DFT results

Q: What does DFT (PBEsol) give for orthorhombic Cu1 Mo1 Pt1 Ta1 (Pmmm) (on the lattice of TaMoIrPt)?
A: The calculated band gap is 0.00 eV.

Task: estimate the rMS-RPBEl result for monoclinic Al1 As3 B3 Sb1 (Pm).
Answer: volume per atom 17.3 A^3/atom